{"compound": "CdZn3S2Te2", "space_group": "No. 160", "method": "PET-MAD-S 1.6 (machine-learned potential)", "lowest optical phonon at the zone centre (negative if imaginary) [cm⁻¹]": 27.11}